First-principles data

1. rhombohedral TaSiGe₂ (No. 160): DFT-PBEsol volume 22.6 Å3/atom
2. orthorhombic IrCo₃ (No. 25), under biaxial strain of +1% in the (001) plane: DFT-PBEsol density of states N(E) averaged over approximately E_F ± 0.2 eV 1.126 states/eV per atom, spin polarization ratio near the Fermi energy -21.21 %, maximum site-projected spin moment 1.836 Bohr magnetons